Crystal	System	Theory	Remark	Result
Mg substituting for Al at the coincidence interface of Al-terminated θ-CuAl2(001) with two sheets of graphene	substitutional solute, most open Al site, 1.08 nm² of interface per solute atom, 3:20 commensurate surface cells, in-plane rotation 15°, graphene strained 3.5% and -0.4%	r²SCAN+rVV10	not checked against measurements; an idealized interface, with no sites tried inside the graphene	segregation energy E_seg (zero: solute substituting in bulk CuAl2, negative: bound) -0.40 eV
Zr substituting for Cu at the (112)[1-10] symmetric tilt grain boundary in θ-CuAl2	substituting for Cu 0.4 Å from the boundary plane, one solute atom per 0.83 nm²	r2SCAN	not checked against measurements; the solute relaxes over 1 Å off that site	segregation energy E_seg (zero: solute substituting in bulk CuAl2, negative: bound) -1.47 eV
Ni substituting for Cu at the coincidence interface of Al-terminated θ-CuAl2(001) with Ta-terminated WC-type TaN(0001)	one solute atom per 1.08 nm², matched at 3:15 surface cells, rotated by 15°, TaN strained by 0.1% and -3.7%	r2SCAN	not checked against measurements; an idealized interface, with no sites tried inside the TaN	segregation energy at the most stable site, relative to a substitutional site in bulk CuAl2 (negative = favorable segregation) -0.22 eV
θ-CuAl2(001) (Al-terminated)/α-quartz SiO2(0001) (O-terminated) CSL interface with Ni in place of Cu	substitutional solute on the Cu sublattice at 2.3 Å from the interfacial plane, 1.08 nm² per solute, 3:5 supercell matching, rotation 15°, in-plane strain in SiO2 of 3.5% and -0.4%	r2SCAN	not checked against measurements; an idealized interface, with no sites tried inside the SiO2; the partner has distorted	segregation energy E_seg (zero: solute substituting in bulk CuAl2, negative: bound) -0.11 eV
Ti substituting for Cu at the coincidence interface of Al-terminated θ-CuAl2(001) with Ti(0001)	substitutional solute on the most compressed Cu site, one solute atom per 1.08 nm² of interface, 3:15 surface-cell coincidence, in-plane rotation of 15°, in-plane strains of 0.1% and -3.6% in Ti	r2SCAN	not checked against measurements; an idealized interface, with no sites tried inside the Ti; the partner has distorted; the host has moments that may be an artifact; the interface was relaxed in a higher electronic state; the solute relaxes over 1 Å off that site	segregation energy E_seg (zero: solute substituting in bulk CuAl2, negative: bound) -1.32 eV